Au3GaAl8 (space group Pm-3m, cubic) was studied in DFT (r2SCAN), where its volume equals 18.1 Å³ per atom.

Within DFT (r2SCAN), Li2CdSiS4 (space group Pmn21, orthorhombic) is found to have a density of 2.84 g/cm³, an energy above competing phases of -31 meV/atom and a cohesive energy of 3.73 eV/atom. Experimentally, Li2CdSiS4 (Pmn21) has a density of 2.88 g/cm³ (orthorhombic, X-ray density).